{"formula": "NH3 adsorbed on Ru(10-15) precovered with 1.2 chd per nm²", "case": "1.69 nm² cell, chd: 1,3-cyclohexadiene", "xc": "r2SCAN+rVV10//rev-vdW-DF2", "remark": "the same calculation in rev-vdW-DF2 missed its lab check on clean surfaces", "adsorption energy ΔE_ads (exothermic negative) [eV]": -1.18}
{"formula": "MoSi2", "sg": "I4/mmm", "case": "free-standing 1.19 nm thick (101) film, 12 atomic layers, both faces Si-terminated and cut 0.99 Å above the next Mo layer, with 7.4 Cl atoms/nm² adsorbed in an ordered layer on the top face", "xc": "RPBE on rescaled r2SCAN geometries", "remark": "this method missed its lab check on elements' work functions", "electron work function W, mean of the top and bottom sides [eV]": 4.49}
{"formula": "β-Si3N4(0001) surface with 6.0 NH2 and 6.0 NH groups per nm²", "case": "C atom (in C6H18N3Zr; bonded to 3 H and C; one of 2 alike) of the adsorbed product of the step N-Zr(NEtMe)3* + NH3 → N-Zr(NH2)(NEtMe)2* + HNEtMe (earlier: Zr(NEtMe)4 binds at N-H and loses NEtMe as HNEtMe), adsorption density 0.67 nm⁻²", "xc": "HSE06 ΔSCF on r2SCAN+rVV10 geometries", "remark": "its lab check passed, but had no case like this; the product may have lower forms", "C 1s core ionization energy (relative to the vacuum level of the surface with no adsorbate, calibrated using one experimental peak) [eV]": 288.65}
{"formula": "α-quartz SiO2", "case": "Zr at the Si position paired with the Li interstitial (Zr_Si–Li_i), spin magnetic moments of 1 and 0 μB in charge states 0 and -1, respectively", "xc": "HISS", "remark": "a lower electronic state was found; such values missed their lab check", "Franck–Condon relaxation energy in charge state 0 after a vertical transition from charge state -1 [eV]": 3.96, "Franck–Condon relaxation energy in charge state -1 after a vertical transition from charge state 0 [eV]": 2.61}
{"formula": "single Cl adatom on bare rutile TiO2(110)", "xc": "DFT (PBEsol)", "remark": "not checked against measurements; depends on the slab's thickness", "adsorption energy referenced to the isolated gas-phase atom (negative if bound) [eV]": -1.088}
{"formula": "intermediate of the gas-phase addition MoO2(acac)2 + BH3 → MoH(O)(BH2O)(acac)2", "case": "singlet, with both the old and the new bonds; acac: acetylacetonate", "xc": "r2SCAN-D4//ωB97X-D3(BJ)", "remark": "not checked against measurements", "298 K enthalpy referenced to the isolated reactants [kJ mol⁻¹]": -101.8}
{"formula": "bare Mo(110)", "case": "Cl atom (bonded to 3 Mo of the surface; one of 4 alike) of reacted WCl6 (split into Cl2W (on Mo) and 4 × Cl (on Mo)), coverage 0.89 per nm²", "xc": "RPBE ΔSCF on r2SCAN+rVV10 geometries", "remark": "its lab check passed, but had no case like this; other products may be lower", "Cl 2p3/2 core-level binding energy relative to EF (calibrated against one experimental peak) [eV]": 199.38}
{"formula": "In-Zn-O in the amorphous phase (In:Zn at. ratio 1:5)", "case": "O atom (neighbours Zn at 2.01 Å (which has 4 O), Zn at 2.02 Å (4 O), In at 2.07 Å (4 O), Zn at 2.13 Å (5 O); 2.55 Å from the defect) at an O vacancy (charge 0; the missing O was bonded to 3 In and 2 Zn; nearest metals In at 1.5 Å, Zn at 2.2 Å, Zn at 2.3 Å, In at 2.6 Å and In at 2.6 Å)", "xc": "r2SCAN with a full core hole", "remark": "such values missed their lab check; a learned potential made the glass", "O K-edge XAS onset shift vs. the same atom in the defect-free structure [eV]": -0.98, "O K-edge XAS centroid shift vs. the same atom in the defect-free structure [eV]": -0.36}
{"formula": "hydroxylated hexagonal La2O3(0001) (10.0 OH nm⁻²)", "case": "reaction OH* + EtSH → SEt* + H2O (surface group's replacement), 1.20 nm² surface cell", "xc": "rev-vdW-DF2//r2SCAN+rVV10", "remark": "not checked against measurements; a barrierless path may exist; a higher saddle may lie on the way; a lower path may exist; the product isn't quite the equation's; the saddle covers only a later part of the step; the saddle covers only part of the step", "reverse barrier from an intermediate [eV]": 0.05}
{"formula": "amorphous Al2O3 on amorphous InGa3Zn2O8", "case": "Ga atom (bonded to 5 O at 1.86 to 2.04 Å; 2.8 Å from the defect's centre; 1.0 Å into the amorphous InGa3Zn2O8 from the interface) at interstitial O (charge 0; 0.9 Å into the amorphous InGa3Zn2O8 from the interface) in a stack", "xc": "PBEsol ΔSCF on HSE06 geometries", "remark": "atoms' shifts narrowly missed their lab check; one small model of the interface", "Ga 2p core-level shift (CLS) referenced to the same atom in the defect-free cell [eV]": 0.14, "initial-state part of the defect-induced Ga 2p BE shift (same atom, with vs. without the defect) [eV]": 0.17, "contribution of final-state screening to the gallium 2p XPS shift compared with the same atom without the defect [eV]": -0.03}
{"formula": "(001) face of bare monoclinic HfO2", "case": "ordered monolayer of the carboxylic acid C7HF5O2 (R-COOH → RCOO* + H*, R = pentafluorophenyl, H* on a surface anion)", "xc": "optB88-vdW on rev-vdW-DF2 geometries", "remark": "not checked against measurements; the surface may rebuild to a lower form; a small difference, which magnifies errors; at one density or more, includes a rearrangement of the surface; at one density or more, the reference surface relaxed to a lower form", "differential reaction energy per molecule from 1.90 to 2.53 molecules/nm² (negative = favorable) [eV]": -3.3}
{"formula": "one rhodium atom incorporated on the molybdenum sublattice of Mo3Si at 2.4 Å below the silicon-terminated (110) face", "xc": "BEEF-vdW on rescaled rev-vdW-DF2 geometries", "remark": "the same calculation in rev-vdW-DF2 missed its lab check on pure metals", "energy to replace one molybdenum atom with rhodium using the elemental solids as reservoirs [eV]": 0.31, "segregation energy relative to the equivalent site 4.1 Å below the surface (negative if this site is favored) [eV]": -0.27}
{"formula": "surface reaction SiBrCl(ads) → SiCl(ads) + Br(ads) on ScSi(010) with mixed Sc/Si termination (c < a < b)", "xc": "RPBE//rev-vdW-DF2", "remark": "not checked against measurements; a bond is so stretched that an adsorbate may be little more than its pieces", "reaction energy with each species adsorbed separately [eV]": -1.28}
{"formula": "near-interface H interstitial at coherently strained Al0.25Ga0.75As on GaAs(001)", "case": "5.7 Å from interface 1 toward the GaAs bulk, bonded to 1 As and 1 Ga when q = +1, to 1 Ga when q = -1", "xc": "r2SCAN meta-GGA", "remark": "one site in one model; its depth differs with its charge; the same calculation in HSE06 missed its lab check", "+1/-1 CTL relative to the GaAs VBM [eV]": 0.59}
{"formula": "Mo(110)/a-SiO2/Mo(110) stack with 1.8 extra O atoms per nm²", "case": "Si atom (bonded to 3 O at 1.64 to 1.70 Å and 1 N at 1.74 Å; bonded to the added N; 3.0 Å into the amorphous SiO2 from the electrode's outer plane) at N on O's site (1.5 Å outside the electrode's outer plane) in a stack", "xc": "LAK ΔSCF on r2SCAN geometries", "remark": "atoms' shifts narrowly missed their lab check; one small model of the interface; the stack has a lower, rebuilt form; the oxide's binding energies are probably too high", "Fermi-level-referenced Si 2p binding energy (calibrated with one measured line) [eV]": 102.70}
{"formula": "Si(NH2)F2-NHSiH3 + 2 HF reaction in water (Si–N cleavage, silicon nitride cluster model)", "case": "3 additional explicit water molecules, 1 M preassociated etchant, alternative associative pathway, not the lowest path found", "xc": "ωB97M-V/C-PCM//B3LYP-D4", "remark": "this method missed its lab check; rough, as a constrained structure stands in for a saddle; ωB97M-V's Si-N barriers are far below those from measured etch rates", "ΔG‡(25 °C, largest rise from reactants or any earlier minimum) [kJ mol⁻¹]": 67.3}